orthorhombic Ru3Cr in Imm2, orthorhombic by r2SCAN+rVV10 → D(E) averaged from about 0.4 eV below to about 0.4 eV above EF 0.929 states/eV per atom
orthorhombic CaZrO3 in Pnma, K substituting for Zr, 1 in 8 by r2SCAN → substitution energy 13.7 eV
orthorhombic Cu5CoTi6(010) in Cmm2, orthorhombic, 6.5-Å-thick slab by optPBE-vdW (remark: doubtful: it includes the strain energy of another functional's geometry) → surface energy σ 1.8 J/m2
cubic SnPdRhHf in F-43m, cubic, neutral missing Pd atom (v_{Pd}), simulation box of 32 atoms by TM → D(E) averaged from about 0.4 eV below to about 0.4 eV above EF 0.608 states/eV per atom
Zr3Fe in Cmcm by HSE06 → D(E) averaged from about 0.4 eV below to about 0.4 eV above EF 0.924 states/eV per atom
monoclinic Al3Ga5As7Sb in Pm, monoclinic, Be replacing Al (Be_{Al}) (site 1 of 3), 1 in every 6 substituted by r2SCAN → substitution energy 1.1 eV
tetragonal Ru4TaHf3 in P4/mmm, tetragonal, Zr replacing Hf (Zr_{Hf}) (site 2 of 2), 1 in every 12 substituted by r2SCAN+rVV10 (remark: doubtful: it includes the strain energy of another functional's geometry) → substitution energy 0.3 eV
orthorhombic Al4VO7 in Cmcm, orthorhombic, Ti replacing vanadium (Ti_{V}), 1 in every 4 substituted by PBEsol → substitution energy -1.0 eV
Zn2Au4YMg, film, in (11-20) orientation,, ~9 Å thick, outermost Au replaced by Cd by HISS → calculated band-gap energy 0.0 eV
orthorhombic SnSi7C2Ge6 in Imm2, orthorhombic, neutral Sn-on-Si antisite defect (Sn_{Si}) (next to 4 Ge), simulation box of 32 atoms by GFN1-xTB (tight binding) → D(E) averaged from about 0.4 eV below to about 0.4 eV above EF 0.276 states/eV per atom
monoclinic AlGa2AsTe2S in Cm, monoclinic by rSCAN (remark: doubtful: it includes the strain energy of another functional's geometry) → formation energy per atom -0.6 eV per atom
Ca3In2As4 in C2/m by PET-OMat-S (machine-learned potential) → formation energy per atom -0.8 eV per atom